Computed values

Formula; Symmetry; System; Theory; Remark; Result
hafnium zirconium oxide HfZrO4; Pc, No. 7; N_O–F_O center, polar orthorhombic phase, Hf and Zr in alternate (001) planes, charge +1, spin 1/2, on the O site with 1 Hf and 2 Zr at a mean 2.11 Å and the O site with 2 Hf and 1 Zr at a mean 2.11 Å, about C1 symmetry, nucleus: N with 2 Hf at 2.11 to 2.17 Å and 1 Zr at 2.22 Å, part of the defect and with the most spin; PBEsol on HSE06 geometries; this charge is never the stable one; "¹⁴N isotropic hyperfine coupling constant 15.5 MHz; axial part b of the ¹⁴N hyperfine interaction (A∥ = a_iso + 2b) 33.4 MHz; ¹⁴N NQCC 5.46 MHz; atomic spin population (Voronoi partitioning) 0.760 electrons"
Mo(110)/m-HfO2(010)/Mo(110) (+5.6 O/nm²); -; "Mo atom (bonded to 1 H at 1.84 Å and 10 Mo at 2.63 to 3.17 Å; bonded to the added H; 2.0 Å into the electrode from the electrode's outer plane) at interstitial H (3.3 Å into the electrode from the electrode's outer plane) in a stack"; LAK ΔSCF on r2SCAN geometries; "atoms' shifts narrowly missed their lab check; one small model of the interface"; ΔEB(Mo 3d) relative to the same atom in the defect-free system 0.01 eV
initially bare VN(100), after replacing 6.0 N per nm² by 3 Cl each; -; 0.67 nm² cell; r2SCAN+rVV10; "a rebuilt layer, which a real surface needn't reach; from a provisional projection; its electronic state is in doubt"; "ICOHP averaged over the bonds from added Cl to its V neighbours (3 bonded, one or more over 0.6 Å higher than the Cl) -2.22 eV; average ICOBI(Cl–V) (added Cl bound to 3 V, one or more of which sit over 0.6 Å above it) 0.34"
wurtzite AlN; P6_3mc, No. 186; V_N–Zr_Al center, charge -1, spin 1/2, about Cs symmetry, nucleus: N with 4 Al at 1.88 to 1.92 Å, 4.12 Å from the atom with the most spin, mean of 2 alike; DD-PBE0 on HSE06 geometries; -; "¹⁴N isotropic hyperfine coupling constant 3.12 MHz; axial part b of the ¹⁴N hyperfine interaction (A∥ = a_iso + 2b) 0.58 MHz; ¹⁴N NQCC -0.13 MHz; atomic spin population (Voronoi partitioning) 0.011 electrons"
gaseous AuMe(PF3); -; name: methyl(trifluorophosphine)gold; binary-encounter-Bethe (BEB) theory on G0W0 levels//ωB97X-D3(BJ); not checked against measurements; "total cross section for ionization by electron impact at 70 eV 15.3 Å²; total cross section for ionization by electron impact at 100 eV 15.5 Å²; total cross section for ionization by electron impact at 200 eV 13.1 Å²; total cross section for ionization by electron impact at 500 eV 8.14 Å²; total cross section for ionization by electron impact at 1000 eV 5.06 Å²"
the aqueous reaction S(O)2(OH)(OOH) + GeH3(GeH3) → H2SO4 + GeH2(OH)(GeH3); -; undissociated molecules at 1 mol/L in pure water, no explicit solvent; PBE0-D3(BJ)/SMD//B3LYP-D4; checked against only a few measurements; ΔrG(25 °C) -370.7 kJ mol⁻¹
GaAs; F-43m; Te on As's site at the As core of the perfect 60° dislocation, Burgers vector 1/2⟨110⟩, line along ⟨110⟩, glide plane (111), core structure: glide set, with a 5/7 ring and a single period, one defect per 16.0 Å of line; DFT-r2SCAN; "this method missed its lab check in Si; includes the potential of a charged line, which depends on the cell"; defect–dislocation interaction energy at defect charge q = +1, with attraction counted as positive 0.37 eV
theta-Al2O3; -; Si_Al–Si_Al center, charge +1, spin 1/2, on the Al site with 4 O at a mean 1.77 Å and the Al site with 4 O at a mean 1.77 Å, about Cs symmetry, nucleus: O with 2 Si at 1.73 Å and 1 Al at 1.88 Å, 1.73 Å from the atom with the most spin; DD-PBE0 on HSE06 geometries; this charge is never the stable one; "¹⁷O isotropic hyperfine coupling constant -178 MHz; uniaxial hyperfine constant b of the oxygen-17 nucleus (A∥ = a + 2b) -18.9 MHz; ¹⁷O quadrupole coupling constant 4.94 MHz; atomic spin population (Voronoi partitioning) 0.127 electrons"
(CH3)2NNH2 on Cp-precovered Rh(111) (1.9 Cp/nm²); -; 1.57 nm² cell; rev-vdW-DF2; -; "nearest-neighbour N_ads–Rh_surf distance 2.22 Å; C-N bond length of the adsorbed species 1.48 Å; d(N–N) in the adsorbate 1.46 Å"
zinc-blende BN; -; Ti_B, in its lowest form at each charge; DFT-HSE06; not checked against measurements; diagonal component of the isotropic elastic dipole tensor, P11 = P22 = P33 (charge state +1, EF at VBM, positive for lattice expansion) 28.4 eV
gaseous MgCp(vinyl); -; name: (cyclopentadienyl)(vinyl)magnesium; ωB97M-V//ωB97X-D3(BJ); -; ΔE_relax (cation, neutral geometry → cation geometry) -0.61 eV
interstitial H near the SiO2/Ge(001) interface; -; 5.6 Å into the amorphous SiO2 from interface 2, bonded to 1 O at charge +1, bonded to 1 Si at charge -1, Fermi level at the VBM of Ge, against H2 molecules; HISS; "one site in one model; not checked against measurements"; "formation energy of the defect with charge q = 0 2.49 eV; formation energy of the defect with charge q = -1 2.78 eV"
a-InGaZnO4; -; "In atom (bonded to 6 O; 3.76 Å from the defect) at an O vacancy holding one H (charge -1; as H on metal; the missing O was bonded to 2 In and 2 Zn; nearest metals Zn at 1.8 Å, Zn at 2.0 Å, In at 2.1 Å, In at 2.6 Å and Zn at 3.8 Å)"; DFT-r2SCAN; "not checked against measurements; a learned potential made the glass; it may ionize in a larger cell; metals trap two of the electrons, and in HSE06 such forms are almost never as stable as charge +1; without the cell's charged background, about 0.2 eV higher per unit of positive charge; with the core hole its sign may differ"; "initial-state ΔBE(In 1s) vs. the In mean in the defect-free film -0.32 eV; change in the atom's initial-state In 1s binding energy on introducing the defect -0.35 eV"
reaction Ru(CH2CHCHCH2)(PhEt)* → Ru(cyclo[C(CHCH3)CHCHCHCHCH])(CH2CHCHCH2)* + H* on Ru(0001) precovered with 7.5 O per nm²; -; 1.59 nm² cell, PhEt: ethylbenzene; optB88-vdW//rev-vdW-DF2; "the same calculation in rev-vdW-DF2 missed its lab check on clean surfaces' barriers; an adsorbate's ring lies on the surface, and has nearly left its metal; an adsorbed state may be short-lived"; Ea from the adsorbed reactant 0.41 eV
first intermediate of aqueous Br2-driven oxidation of the Al-As bond of Al(OH)2(H2O)-AsH2, an AlAs cluster model; -; "3 further explicit waters, etchant at 1 mol/L, multistep oxidation; at this point: with the bond whole and no new group other than water on the metal after the oxidant has split"; ωB97M-V/SMD//B3LYP-D4; -; "bond order (Wiberg) of the Al–As linkage to the departing fragment 0.40; IAO net charge q(Al) of the central atom 1.44 e; IAO charge on the leaving As 0.46 e"
a free-standing (010) film of 6 cation layers cut from polar orthorhombic (Pca21) HfO2; -; polar axis c, 2×1 cell, bare, doped with 1 Al for Hf and 1 interstitial H per 53 Å² cell, dopants in the middle layers; PBEsol on r2SCAN+rVV10 geometries; "not checked against measurements; its sign can depend on which middle layer the dopants took"; change in vacuum level difference upon doping (initially higher-E_vac face minus initially lower-E_vac face) -0.48 eV